W3MoGeSi7 (space group Imm2, #44), (001) biaxial strain, ε = +1.2% | PBEsol | volume: 13.9 Å^3/atom
SrBaRu2O6 (space group Fm-3m), at 4 GPa | AM05 | density of states within about 0.2 eV of the Fermi energy: 0.700 states/eV per atom | spin polarization around the Fermi energy: 7.41 % | maximum site-projected spin moment: 0.572 μB